Calculated properties

We ran DFT-r2SCAN on F at the Σ5 (310)[001] symmetric tilt grain boundary in fcc Ir (substituting for Ir on the boundary plane, one solute atom per 0.94 nm²) (remark: this method missed its lab check) and found that its segregation energy relative to a substitutional site in bulk Ir (negative = favorable segregation) is -1.39 eV.